Simulation summary

Q: What does PET-OMat-S (machine-learned potential) give for the (10-10) surface of Bi in P63/mmc (9.3 Å film)?
A: The E_surf is 0.3 J m⁻².
Experimentally, Bi (phase not stated) has a mean surface energy of 0.521 J/m² (512 K, in vacuum or argon).

Q: What does vdW-DF-cx give for La3Pt2Si4 in C2/m, no. 12 (remark: doubtful: it includes the strain energy of another functional's geometry)?
A: The E_f is -1.0 eV per atom.

Task: estimate the DFT-LDA result for Sr4PbO5 in I4.
Answer: theoretical largest energy gap near the Fermi level 2.658 eV and theoretical energy separation between the highest filled and lowest empty states 2.658 eV

Q: What does HSE06 hybrid DFT give for a (11-20) slab of La2PdCuO6 (about 8 Å thick, with Se for the outermost O) (remark: doubtful: a missing or small moment may come from starting with too little spin, or none)?
A: The DOS near E_F (about ±0.2 eV) is 0.134 states/eV per atom.

Q: What does GGA-PBEsol give for Sn incorporated on the Nb sublattice (6-fold site) in hexagonal perovskite Ba5Nb4O15 (1 in 4) (remark: doubtful: the moment doesn't fit the electron count, so bands are partly filled on this k-mesh)?
A: The total spin moment m_s of the cell is 0.504 μB and the maximum atom-resolved spin moment is 0.086 μB.

Task: estimate the BEEF-vdW result for the (101) facet of Sc6C2Bi3 in I4/mmm, no. 139 (13.0 Å film).
Answer: DOS near E_F (about ±0.2 eV) 0.499 states/eV per atom

Q: What does r2SCAN meta-GGA give for Ba6ScPbO2 in Fm-3m?
A: The bulk modulus K is 32 GPa.

Task: estimate the r2SCAN meta-GGA result for Ge incorporated on the Al sublattice in ordered In0.5Al0.5S in Ima2, no. 46 (1 in 8).
Answer: ΔE_sub 3.3 eV

Q: What does HSE06 hybrid DFT give for MgHN in Ama2, no. 40?
A: The E_f is -0.6 eV per atom.

Task: estimate the GAM result for the (100) surface of Ba2HgSb2 in Cmc21 (9.7 Å film).
Answer: theoretical lowest direct band-gap energy E_dir 0.855 eV

Q: What does r2SCAN+D3(BJ) give for B incorporated on the Ge sublattice in wurtzite-stannite copper zinc germanium sulfide in Pmn2_1, no. 31 (1 in 4)?
A: The ΔE_sub is 0.2 eV.

Q: What does DFT-LDA give for Te incorporated on the Br sublattice in ordered YOBr0.5I0.5 in P4mm, no. 99 (1 in 4) (remark: doubtful: differences from other cells or methods may come from unequal k-meshes, smearings or other settings)?
A: The maximum atom-resolved spin moment is 0.360 μB.

Q: What does HSE06 hybrid DFT give for Mn incorporated on the Fe sublattice in SrRuFeO6 in P312, no. 149 (1 in 6) (remark: doubtful)?
A: The theoretical largest energy gap near the Fermi level is 0.784 eV, the theoretical energy separation between the highest filled and lowest empty states is 0.000 eV, the total spin moment m_s of the cell is 2.996 μB and the maximum atom-resolved spin moment is 2.930 μB.

Task: estimate the MACE-MPA-0 (machine-learned potential) result for a neutral Mg monovacancy in MgAu5As in P4/mmm, no. 123 (28-atom cell, from the pure elements).
Answer: formation energy E_f 1.8 eV

Task: estimate the HSE06 hybrid DFT result for the (001) surface of PtCuZn3 in C2/c (6.5 Å film) (remark: doubtful: it includes the strain energy of another functional's geometry).
Answer: E_surf 1.0 J m⁻²

Task: estimate the r2SCAN+rVV10 result for a neutral Cr monovacancy in NaLi2CrO4 in I-42m, no. 121 (32-atom cell).
Answer: total spin moment m_s of the cell 4 μB and maximum atom-resolved spin moment 0.655 μB